| Crystal | Symmetry | System | Method | Remark | Substitutional energy [eV] |
|---|---|---|---|---|---|
| rock-salt indium arsenide | Fm-3m | Ru-on-In substitution (RuIn), sublattice concentration 1/16 | DFT (r2SCAN) | doubtful | 0.48 |